Computed values

| Compound | Space group | Method | Result |
|---|---|---|---|
| AgSb₄ | P2₁/c | r2SCAN+rVV10 | occupation n_4d per Ag atom 9.8; centre of gravity of the occupied Ag 4d states with respect to the Fermi energy -5.07 eV; occupation n_5s per Sb atom 1.8; centre of gravity of the occupied Sb 5s states with respect to the Fermi energy -9.33 eV; occupation n_5p per Sb atom 3.3; centre of gravity of the occupied Sb 5p states with respect to the Fermi energy -3.12 eV |
| Ba₂Mg₄AgIn₃ | P4̄m2 | DFT (r2SCAN) | calculated bandgap energy 0.00 eV |